According to r2SCAN on HSE06 geometries, Sr on Hf's site next to W on Hf's site in HfZrO4 (space group Pc) (polar orthorhombic phase, Hf and Zr in alternate (001) planes, charge -2, spin 1, about C1 symmetry, nucleus: O with 1 W at 2.07 Å, 1 Hf at 2.13 Å and 1 Zr at 2.15 Å, 2.07 Å from the atom with the most spin) (remark: the sign means little, as η is near 1) has an oxygen-17 quadrupole coupling constant (QCC) of 2.54 MHz.

At the rev-vdW-DF2 level, the band of the bend of OH bonded to Hf and Si (one mode per cell) at the reacting site before the step O-Hf(OMe)3* + H2O → O-Hf(OH)(OMe)2* + MeOH (earlier: Hf(OMe)4 monomer binds at O-H and loses OMe as MeOH) on SiO2(101) (α-cristobalite, 4.9 single silanols/nm²) (cell area 1.6 nm²) (remark: such values missed their lab check in r2SCAN+rVV10) shows a ν̃_harm of 947 cm^-1.

According to r2SCAN, In_P in ZB indium phosphide (net spin moment: 3 μB for charge +1, 2 μB for charge 0) (remark: such values missed their lab check) has a PL FWHM (0 K, electron capture, initial charge +1) of 0.15 eV and an emission FWHM at 0 K for hole capture in charge state 0 of 0.14 eV.

At the PBE0-D3(BJ)//ωB97X-D3(BJ) level, the gas-phase dissociative electron attachment e⁻ + MoO2H(iPr-amd) → MoO2(iPr-amd) + H⁻ (iPr-amd: N,N'-diisopropylacetamidinato) (remark: not checked against measurements) shows a thermochemical threshold at 0 K of 1.74 eV.

According to r2SCAN, an O atom (bonded to 1 In and 2 Ga; 3.13 Å from the defect) at an O vacancy (charge +2; the missing O was bonded to 3 In and 1 Ga; nearest metals Ga at 2.3 Å, In at 2.3 Å, In at 2.4 Å, In at 2.7 Å and Ga at 2.9 Å) in a-In-Ga-O (cation ratio In:Ga = 1:2) (remark: such values missed their lab check; a learned potential made the glass) has a ¹⁷O QCC (C_Q) of -3.13 MHz and an EFG tensor asymmetry of 0.79.

According to r2SCAN, Al diffusion along the (21-31) twin boundary in hcp Ru (remark: this method missed its lab check) has a ΔE_sub of Al relative to the most stable Al state there of 0.00 eV, an E(Al_Ru + V_Ru pair) − E(most stable Al state there) of 1.20 eV and an excess energy of interstitial or interstitialcy Al over the most favorable Al state there of 1.10 eV.

According to BEEF-vdW on rev-vdW-DF2 geometries, an ordered monolayer of the phosphonic acid C8H19O3P (R-PO(OH)2 → RPO3H* + H*, R = octyl, H* on a surface anion) on clean GaN(10-10) surface (remark: this kind of calculation missed its lab check; at one density or more, protons moved, so the layer isn't quite the equation's product) has a packing density with the lowest energy per molecule among 2.43, 3.04 and 4.06 of 3.04 molecules/nm².

At the LC-ωPBE-D3(BJ)/SMD//B3LYP-D4 level, the process NH3 + Ta(O)(OH)2(OTa(O)(OH)2) → Ta(O)(OH)2(NH2) + Ta(O)(OH)3 in the aqueous phase (undissociated species, c = 1 mol/L, pure H2O as implicit solvent only) (remark: checked against only a few measurements) shows a free energy of reaction ΔGr (T = 25 °C) of 58.9 kJ/mol.

At the RPBE//rev-vdW-DF2 level, O3 coadsorbed with EtCp on Rh(211) (EtCp preadsorbed at 1.7 nm⁻²) (surface cell area 1.78 nm²) (remark: the same calculation in rev-vdW-DF2 missed its lab check on clean surfaces; includes a transfer of charge that depends on the cell, and is probably overstated; an adsorbed state may be short-lived; only a state on top of the layer, and a chemisorbed one may have been missed; it may split as it lands) shows an Ead (negative = bound) of -0.49 eV.

According to BEEF-vdW on rev-vdW-DF2 geometries, an ordered monolayer of the carboxylic acid C13H10O2 (R-COOH → RCOO* + H*, R = biphenyl-4-yl, H* on a surface anion) on clean monoclinic ZrO2(-111) (remark: this kind of calculation missed its lab check) has a surface coverage giving the lowest energy per molecule, out of 2.25 and 4.51 of 2.25 molecules/nm².

At the harmonic transition-state theory on rev-vdW-DF2 level, the splitting of surface-bound H2O2 into 2 surface-bound OH fragments on iridium(111) with a pre-existing oxygen coverage of 9.7 atoms per nm² (surface cell area 1.03 nm²) (remark: this method missed its lab check on clean surfaces' barriers; the layer rearranges into a higher form than its reference, and a lower one may exist; a structure isn't fully relaxed; the search may have missed a lower arrangement of the layer) shows a log₁₀ of the forward rate constant kf (s⁻¹) at 200 °C of 11.1, a log₁₀ of the forward rate constant kf (s⁻¹) at 300 °C of 11.4, a log₁₀ of the forward rate constant kf (s⁻¹) at 400 °C of 11.7 and a log10 of the reverse rate constant in s⁻¹ at 300 °C, per site at unit coverages of -4.0.

According to DD-PBE0 on HSE06 geometries, a nearest-neighbor Nb_Hf–Sr_Hf pair in monoclinic hafnium oxide (space group P21/c) (charge -2, spin 1/2, about C1 symmetry, nucleus: Hf with 7 O at 2.05 to 2.24 Å, 3.39 Å from the atom with the most spin) (remark: hardly checked against measurements for such a metal; the isotropic part lacks core polarization) has a Hf-177 isotropic HFCC of 15.7 MHz and a dipolar ¹⁷⁷Hf hyperfine coupling constant T (A∥ = a_iso + 2T) of 0.33 MHz.

According to r2SCAN, an O atom (bonded to 4 In; 2.87 Å from the defect) at interstitial H (charge -1; as H on metal; nearest metals In at 2.1 Å, In at 2.2 Å, In at 2.4 Å, In at 2.5 Å and In at 3.2 Å) in In2O3 in the amorphous state (remark: such values missed their lab check; a learned potential made the glass; usually not the lowest form at this charge; includes a lasting rearrangement of the glass) has a ¹⁷O QCC (C_Q) of -3.11 MHz and an EFG tensor asymmetry of 0.66.

At the LAK on r2SCAN geometries level, a Ga atom (neighbours O at 1.84, 1.85, 1.86 and 1.98 Å; nearest metal In at 2.99 Å; 2.72 Å from the defect) at interstitial H (charge +1; as a hydroxyl; nearest metals In at 2.6 Å, In at 2.7 Å, Ga at 2.7 Å, In at 2.8 Å and In at 3.0 Å) in a-InGaZnO (In:Ga:Zn = 2:1:2) (remark: such values missed their lab check; a learned potential made the glass) shows a C_Q(⁷¹Ga) of 32.7 MHz and an EFG tensor asymmetry of 0.25.

At the LDA level, a bilayer of boron phosphide on MoSSe (Se-Mo-S from the bottom) in AbA Bc stacking (bottom-up stacking notation, uppercase anions, strained into a commensurate 1×1 cell) (remark: not checked against measurements) shows an interlayer spacing d (between the facing atomic planes) of 3.164 Å, an out-of-plane potential difference (top minus bottom, in vacuum) of -466.7 mV, an ω_shear (rigid layers) of 30.2 cm^-1 and an interlayer breathing frequency ωLB in the rigid-layer model of 59.7 cm^-1.

At the HSE06 on r2SCAN geometries level, an O atom (bonded to 2 In and 2 Zn; 2.98 Å from the defect) at interstitial H (charge +1; as a hydroxyl; nearest metals Zn at 2.4 Å, Zn at 2.4 Å, Zn at 2.5 Å, Zn at 2.6 Å and Zn at 2.7 Å) in a-In-Zn-O (cation ratio In:Zn = 1:5) (remark: such values missed their lab check; a learned potential made the glass; includes a lasting rearrangement of the glass) shows a ¹⁷O QCC (C_Q) of -2.36 MHz.

According to r2SCAN, an O atom (bonded to 1 In, 1 Ga and 1 Zn; 3.21 Å from the defect) at interstitial H (charge -1; as a hydroxyl; nearest metals Zn at 2.4 Å, Zn at 2.5 Å, In at 2.6 Å, Ga at 2.9 Å and Ga at 3.3 Å) in amorphous In-Ga-Zn oxide (In:Ga:Zn = 2:3:1) (remark: not checked against measurements; a learned potential made the glass; metals trap two of the electrons, and in HSE06 such forms are almost never as stable as charge +1; includes a lasting rearrangement of the glass; without the cell's charged background, about 0.2 eV higher per unit of positive charge; with the core hole its sign may differ) has an initial-state oxygen 1s core-electron binding energy minus its mean value in the film without defects of -0.92 eV and an initial-state ΔBE(O 1s) vs. the same atom without the defect of -0.61 eV.

At the DD-PBE0 level, a-In-Sn-Zn-O (In:Sn:Zn = 1:1:1) containing an H_i defect (remark: a learned potential made the glass; not checked against measurements; some of its traps are shallow in r2SCAN, and may ionise in a larger cell) shows a sample-to-sample standard deviation of the +1/-1 charge-state transition level, between the ground-state sites of each charge of 0.22 eV.

According to LDA, an AlGaSe2Te monolayer of the α-In2Se3 structure type, stacked Se-Al-Te-Ga-Se upward from the bottom (AbBaC stacking (polar), lattice optimized for this stacking, energy zero at the polar form with the 4-fold metal below) (remark: not checked against measurements; rough, as the gap is nearly or fully closed; the gap closes away from the polar form, so it's sensitive to the k-mesh; the polar form is unstable) has an E − E_polar of -29.13 meV per 5-atom cell.

According to LAK on r2SCAN geometries, a Ga atom (bonded to 5 O at 1.88 to 2.00 Å) in a-InGaZnO (In:Ga:Zn = 3:2:1) (quenched structure 8, no defects) (remark: such values missed their lab check; a learned potential made the glass) has a C_Q(⁷¹Ga) of 7.9 MHz.

At the r2SCAN level, an O atom (bonded to 2 In and 2 Zn; to 2 In and 1 Zn without the defect; 2.55 Å from the defect) at interstitial H (charge -1; as H on metal; nearest metals In at 1.8 Å, Zn at 1.9 Å, Zn at 2.1 Å, In at 2.9 Å and In at 2.9 Å) in a-In-Zn-O (cation ratio In:Zn = 1:2) (remark: such values missed their lab check; a learned potential made the glass; usually not the lowest form at this charge) shows a ¹⁷O QCC (C_Q) of 2.40 MHz and an EFG tensor asymmetry of 0.20.

According to ωB97X-D3(BJ), the gas-phase protolysis Rh(hfac)(CO)2 + HI → RhI(CO)2 + Hhfac (Hhfac: hexafluoroacetylacetone (enol), hfac: hexafluoroacetylacetonate) has a ΔS‡(298 K, 1 bar) relative to separated reactants on the singlet surface of -125.5 J/(mol K) and a zero-point energy correction to the activation enthalpy from separated reactants (singlet pathway) of -1.4 kJ/mol.

According to HSE06 on r2SCAN geometries, a Zn atom (neighbours O at 1.85, 1.86 and 2.01 Å; nearest metal Zn at 2.86 Å; 2.15 Å from the defect) at an O vacancy (charge +2; the missing O was bonded to 1 In and 3 Zn; nearest metals Zn at 1.8 Å, Zn at 2.0 Å, Zn at 2.2 Å, In at 2.4 Å and Ga at 3.5 Å) in a-InGaZnO (In:Ga:Zn = 1:1:4) (remark: such values missed their lab check; a learned potential made the glass; the sign means little, as η is near 1) has an electric quadrupole interaction constant C_Q(⁶⁷Zn) of 45.9 MHz and an EFG tensor asymmetry of 0.99.

According to r2SCAN+rVV10, bare Pd(111) following fluorine adsorption, 11.4 × 10¹⁴ cm⁻² F added (0.79 nm² surface cell) (remark: a rebuilt layer, which a real surface needn't reach; its electronic state is in doubt; r2SCAN+rVV10's magnetism here may be an artefact) has a broken back-bond count per simulation cell of 12.

According to PBEsol on r2SCAN geometries, amorphous Ru80P20 with one added B atom (largest-void insertion with ionic relaxation, mean of the per-site values) (remark: not checked against measurements; a learned potential made the glass; some hops end in hardly any well) has an insertion energy at the transition state of the easiest hop, with respect to bulk B of 0.43 eV.

According to r2SCAN ΔSCF, an O atom (neighbours Ga at 1.86 Å (which has 4 O), Ga at 1.91 Å (3 O), Zn at 1.99 Å (4 O); 2.02 Å from the defect) at an O vacancy (charge 0; the missing O was bonded to 1 Ga and 3 Zn; nearest metals Ga at 1.4 Å, Zn at 2.0 Å, Zn at 2.4 Å, Zn at 2.5 Å and Ga at 3.4 Å) in a-Ga-Zn-O (cation ratio Ga:Zn = 1:2) (remark: not checked against measurements; a learned potential made the glass; includes a lasting rearrangement of the glass) has an O 1s core-level shift (CLS) from the mean O binding energy in the pristine film of -0.36 eV.

According to HSE06 on r2SCAN geometries, an O atom (bonded to 4 In; 3.50 Å from the defect) at an O vacancy (charge 0; the missing O was bonded to 3 In; nearest metals In at 1.6 Å, In at 1.7 Å, In at 2.0 Å and In at 3.8 Å) in a-In-Zn-O (cation ratio In:Zn = 5:1) (remark: such values missed their lab check; a learned potential made the glass) has a ¹⁷O QCC (C_Q) of 1.90 MHz.

At the rev-vdW-DF2 level, the reaction MeCpH* → (MeCp)* + H* on Al-terminated D023-ZrAl3(110) (MeCpH: 1-methylcyclopentadiene) (remark: this method missed its lab check) shows a forward activation barrier from the adsorbed reactant of 0.87 eV and a transition-state energy referenced to the vapor-phase reactant of -0.29 eV.

At the rev-vdW-DF2 level, parallel-stacked bilayer WSi2N4 (AbBcBbA BcCaCcB) (out-of-plane pressure of 2 GPa, stacking labeled bottom to top, anions in uppercase) (remark: not checked against measurements) shows an interlayer spacing d (between the facing atomic planes) of 2.832 Å, an out-of-plane potential difference (top minus bottom, in vacuum) of 204.7 mV, an ω_shear (rigid layers) of 18.8 cm^-1, an interlayer breathing frequency ωLB in the rigid-layer model of 35.8 cm^-1 and a change in average atomic-site electrostatic potential from the bottom layer to the top layer of 199.8 mV.

At the harmonic transition-state theory on rev-vdW-DF2 level, the reaction Ti(N(CH3)2)3(Cp)* → Ti(CH3NCH2)(N(CH3)2)2(Cp)* + H* on Si-terminated C54-TiSi2(111) precovered with 2.8 (Cp) per nm² (1.82 nm² cell) (remark: this method missed its lab check on clean surfaces' barriers; may be too fast, as any rise to the separated fragments isn't counted) shows a log₁₀ of the forward rate constant kf (s⁻¹) at 200 °C of 1.8, a log₁₀ of the forward rate constant kf (s⁻¹) at 300 °C of 3.5, a log₁₀ of the forward rate constant kf (s⁻¹) at 400 °C of 4.6 and a log10(reaction probability per collision from the gas) at 300 °C, site blocking by the layer ignored of -9.1.

At the LAK on r2SCAN geometries level, an O atom (bonded to 1 In and 2 Ga at 1.82 to 2.11 Å) (the higher in coupling of 2 such) in a-In-Ga-O (cation ratio In:Ga = 1:5) (quenched structure 6, no defects) (remark: such values missed their lab check; a learned potential made the glass) shows a ¹⁷O QCC (C_Q) of 4.75 MHz.

According to ωB97X-D3(BJ), the gas-phase transition state leading from PtCl2(CO) and PH3 to the oxidative-addition product PtH(PH2)Cl2(CO) (singlet pathway) has a length of the P-H bond being cleaved of 1.49 Å, an order of the breaking phosphorus-hydrogen bond from Mayer analysis of 0.79, a r_Pt–P (forming bond) of 2.40 Å, a Pt–P Mayer bond order (forming bond) of 0.53, a r_Pt–H (forming bond) of 1.97 Å and a Pt–H Mayer bond order (forming bond) of 0.18.